Simulation summary

We ran r2SCAN ΔSCF on Ir incorporated on the Ga sublattice (Ir_Ga) in zincblende gallium arsenide (space group F-43m, No. 216) (charge +2, atom: As with 1 Ir at 2.37 Å and 3 Ga at 2.52 Å, 2.4 Å from the defect) (remark: such values missed their lab check; one k-point can split like atoms by about 0.3 eV; less sure, as charge may have moved towards the hole) and found that its As 3d core-level shift relative to the perfect crystal is 0.73 eV and its final-state contribution to the As 3d core-level shift relative to the perfect crystal is -0.23 eV. When Zn on Ga's site next to interstitial H in CuAu-I ordered InGaAs2 (space group P-4m2) (In and Ga in alternate (001) planes (the real alloy is mostly random), charge 0, atom: As with 1 H at 1.52 Å, 1 Ga at 2.46 Å and 2 In at 2.64 Å, 1.5 Å from the defect) is calculated with PBEsol ΔSCF on r2SCAN geometries (remark: such values missed their lab check; one k-point can split like atoms by about 0.3 eV), the As 3d core-level shift relative to the perfect crystal is 0.42 eV.